Be4CdSSe4 in No. 119 by PET-OMat-S (machine-learned potential) -> B0 69 GPa
Mg2SbAs3 in No. 5 by SevenNet-0 (machine-learned potential) -> B0 32 GPa